Simulation summary

Hf<sub>4</sub>C<sub>3</sub>N (R-3m), (10-11)-oriented surface, half a layer of N termination above Hf by r2SCAN meta-GGA → work function 4.43 eV
ZrRhSb (F-43m), O on Sb's site by r2SCAN with HSE06 band edges (remark: further charges may be stable) → zero phonon line (electron capture at charge 0) 0.82 eV, relaxation energy (electron capture at charge 0) 0.06 eV, emission peak if radiative (electron capture at charge 0) 0.76 eV, emission width at 300 K (electron capture at charge 0) 0.13 eV
CuAl2-type FeSn<sub>2</sub>, (110)-oriented surface, half a layer of Sn termination above Sn by r2SCAN meta-GGA → surface energy 0.85 J/m²
SrTiO<sub>3</sub> (Imma), titanium vacancy (VTi) by r2SCAN with HSE06 band edges (remark: further charges may be stable; By its imaginary polar vibration the perfect crystal would distort at 0 K, and these numbers are for the undistorted form) → transition level above valence band (+2/+1) 0.90 eV, transition level below conduction band (+2/+1) 2.49 eV, transition level above valence band (+1/-4) 1.07 eV, transition level below conduction band (+1/-4) 2.31 eV